Calculated properties

Task: estimate the WC result for ZnBe₃Se₄ [No. 215] (remark: doubtful: it includes the strain energy of another functional's geometry).
Answer: mixing energy relative to ZnSe and BeSe in the F4̄3m structure 22.86 meV atom⁻¹